First-principles data

Compound, Symmetry, Functional, Result
Ge3SCl4, Cc, r²SCAN+rVV10, hole effective mass along b 2.9 m_e; hole mass 2° off the c-axis 4.3 m_e; valence-band hole effective mass at an angle of 2° to the reciprocal axis a* 15 m_e
Rb2GaF5, "P4/mmm, no. 123", r²SCAN, Vzz at the Rb nucleus 3.91 ×10²¹ V/m²; electric field gradient asymmetry η at the rubidium nucleus 0.03; magnitude of e²qQ/h at the Rb site 12.6 MHz; highest pure quadrupole resonance frequency of rubidium 6.31 MHz; Vzz at the Ga nucleus 8.35 ×10²¹ V/m²; electric field gradient asymmetry η at the gallium nucleus 0.00
Cs2Ag2Se3, "C2/c, no. 15", r²SCAN+rVV10, Vzz at the Cs nucleus 5.94 ×10²¹ V/m²; electric field gradient asymmetry η at the cesium nucleus 0.29; magnitude of e²qQ/h at the Cs site 0.492 MHz; highest pure quadrupole resonance frequency of cesium 0.105 MHz; Vzz at the Ag nucleus -17.9 ×10²¹ V/m²; electric field gradient asymmetry η at the silver nucleus 0.50
PdSiSeS2, "C2/m, no. 12", r²SCAN+SOC, valence-band spin splitting 0.00 meV; valence-band spin-splitting strength αv 0.00 eV Å; conduction-band spin splitting 0.00 meV; spin-splitting parameter α of the conduction band 0.00 eV Å